Computed values

| formula | symmetry | case | functional | remark | smallest-magnitude principal value of the ²⁵Mg hyperfine tensor [MHz] | principal value of A(²⁵Mg) with the second-largest magnitude [MHz] | magnesium-25 hyperfine interaction along the principal axis of strongest coupling [MHz] |
|---|---|---|---|---|---|---|---|
| beta-Ga2O3 | C2/m | Fe_Ga-Mg_Ga complex, charge -1, spin 5/2, on the Ga site with 6 O at a mean 2.00 Å and the Ga site with 6 O at a mean 2.00 Å, about C1 symmetry, nucleus: Mg with 6 O at 2.00 to 2.14 Å, part of the defect, 3.01 Å from the atom with the most spin | hybrid DFT (HSE06) | the isotropic part lacks core polarization | -0.06 | -0.09 | -0.59 |